Computed values

According to DFT (r2SCAN), LaMg2NbN4 (Pmn21) has a mh* (∥ a) of 0.84 m0, a hole effective mass along the b axis of 3.8 m0 and an effective mass of holes in the c direction of 13 m0.
According to DFT (r2SCAN), NaAl5Ti2O12 (Pbam, orthorhombic) has an effective mass of holes in the c direction of 4.5 m0, a hole effective mass along the b axis of 12 m0 and a mh* (∥ a) of 22 m0.
At the r²SCAN+U+rVV10 level, PbMnSn2Cl8 (P-1, triclinic) shows a hole effective mass at 12° from [1−10] of 1.3 m0, a mh* along [110] of 1.6 m0 and a hole mass 10° off the ab-plane normal of 4.4 m0.
According to r²SCAN+rVV10, B4H10 (P21/c, monoclinic) has a hole effective mass along the b axis of 3.0 m0, a hole effective mass mh* at 4° from [001] of 6.8 m0 and an effective mass of holes at 4° to the bc-plane normal of 9.5 m0.
According to r²SCAN+rVV10, LiCaAcSe3 (P21/m, monoclinic) has a hole effective mass at 5° from [101] of 0.53 m0, a hole effective mass at 8° from [10−1] of 1.2 m0 and a hole effective mass along the b axis of 2.9 m0.
According to DFT (r2SCAN), AgSiTeO6 (C2/c, monoclinic) has a hole effective mass at 2° from [10−1] of 1.3 m0, a hole effective mass along the b axis of 1.9 m0 and an effective mass of holes at 24° to the bc-plane normal of 15 m0.
At the DFT (r2SCAN) level, RbAlTi2O6 (C2/c, monoclinic) shows an effective mass of holes at 10° to the bc-plane normal of 3.1 m0, a hole effective mass along the b axis of 5.8 m0 and a hole effective mass mh* at 10° from [001] of 7.8 m0.
According to DFT (r2SCAN), ZrSnO4 (I-4m2, tetragonal) has a hole effective mass in the ab plane of 4.3 m0 and an effective mass of holes in the c direction of 5.0 m0.